DFT results

Calculations on the reaction Si-H* + SnCl4 → Si-SnCl3* + HCl on Si(110) slab with one H adsorbed on each Si atom of the top layer (1.25 nm² slab cell, gas phase at 10 Pa) with transition-state theory on HSE06-D3(BJ)//r²SCAN+rVV10 (remark: r2SCAN+rVV10 missed its lab check on sticking probabilities; with estimated vibrations) yield a log10 of the rate constant of the reaction from the adsorbed state in s⁻¹ (250 °C) of -5.1.

With transition-state theory on optB88-vdW//r²SCAN+rVV10, we obtain for the reaction Mo(PhEt)2 → Mo(PhEt)* + PhEt* (Mo(PhEt)2 = bis(ethylbenzene)molybdenum) at a full inhibitor layer of aniline (bound by aniline → C6H6N* + ½ H2; 2.6 per nm²) on clean Mo(110) (1.54 nm² slab cell, gas phase at 10 Pa) (remark: not checked against measurements; from a constrained structure, not a true saddle; its electronic state is in doubt; the inhibitors move aside, over an unknown barrier; with estimated vibrations) a log10 of the rate constant of the reaction from the adsorbed state in s⁻¹ (250 °C) of -44.2.